Simulation summary

BeZn₂Si₃As₆ in Fdd2, (3 1 2) slab / r²SCAN / specific surface energy 0.9 J m⁻²
Na₄AgAsSe in Imma, neutral missing Ag atom (V_Ag) / r²SCAN (remark: unsure) / change in net magnetic moment per vacancy 0.00 μ_B
ScW₂B₄ in Immm, (1 1 2) slab / r²SCAN / E_vac − E_F 4.3 eV
Ba₈Zr₃Sb₄O₂₄ in Pm3̄m / r²SCAN / magnetization M 0.0 Bohr magnetons per atom
Cu₇InAl₆O₁₄ in R3̄ / r²SCAN / V/N 10 Å³/atom
Sn₅Se₄ in P2₁/c / r²SCAN+rVV10 / V/N 29 Å³/atom
K₄Bi₃SbO₁₂ in R3 / the study of doping limits (r²SCAN, against HSE06's band edges) / E_pin(p-type) − E_VBM 1.83 eV
La2CeYTi2O10 in Pm / r²SCAN / incompressibility 124 GPa